Calculated properties

CaAl2O4 in P21/c, (100) surface | the study of adsorption in HSE06 (starting from r²SCAN's structures) | HSE06 ΔE$_{ads}$(F): -0.57 eV